Computed values

| Formula | Space group | Case | measured | Theory | Harmonic average of the effective mass of holes over crystal directions [m_0] |
|---|---|---|---|---|---|
| hexagonal cadmium selenide | - | under 2 GPa pressure | CdSe (P63mc) at ambient pressure: hole mass = 0.6 m_e (density-of-states) | DFT (LDA) | 0.151 |
| β-cristobalite SiO2 | I-42d | - | - | DFT-PBEsol | 3.142 |